First-principles data

crystal, system, method, remark, result
gallium(III) nitride, "lithium–boron defect pair (Li_{i}–B_{Ga}), charge +1, Cs symmetry, local vibrational mode: the 7th highest of 9, in a phonon gap", r2SCAN, "its lab check passed, but had no case like this", harmonic frequency 426 1/cm; ω_harm (⁶Li substituted for ⁷Li at the defect Li) 427 1/cm; harmonic local-mode frequency with boron-10 substituted for the defect's boron-11 atom 432 1/cm
gaseous GaCl2(hfac), name: dichloro(hexafluoroacetylacetonato)gallium, ωB97M-V without VV10//ωB97X-D3(BJ), not checked against measurements, average static electronic dipole polarizability 18.7 Å3